Simulation summary

a-InGaZnO₄, Ga atom (neighbours O at 1.91, 1.95, 2.06 and 2.06 Å; H at 1.57 Å; nearest metal Ga at 2.94 Å; 1.57 Å from the defect) at an O vacancy holding one H (charge +1; as H on metal; the missing O was bonded to 2 Ga and 1 Zn; nearest metals Ga at 1.9 Å, Zn at 2.4 Å, Ga at 2.9 Å, Ga at 3.0 Å and In at 3.5 Å) by HSE06 on r2SCAN geometries (remark: such values missed their lab check; a learned potential made the glass) → ⁷¹Ga quadrupole coupling C_Q (eQV_zz/h) -22.1 MHz, asymmetry ηQ of the quadrupole coupling tensor 0.66